DFT results

GLLB-SC gives monoclinic Si8CGe7 in C2 (remark: doubtful) a conduction-band effective mass of 0.28 m₀.
In experiments on unstrained AlP (zincblende, F-43m), the smallest direct gap is 3.62 eV (298 K). PBEsol predicts that zinc-blende AlP in F-43m (+1.6% strain along the [110] axis, no transverse cell relaxation) has a calculated min. direct gap of 2.935 eV.